DFT results

We ran HSE06 on Sr(Ti) in lead zirconium titanium oxide Pb2ZrTiO6 [R3m, No. 160] (remark: this charge state isn't settled) and found that its nearest-neighbour distance d_NN of Sr (neighbour: O), charge +2 is 2.26 Å, its displacement of Sr from the lattice site in charge state +2 is 0.07 Å, its nearest-neighbour distance d_NN of Sr (neighbour: O), charge -2 is 2.26 Å and its displacement of Sr from the lattice site in charge state -2 is 0.07 Å.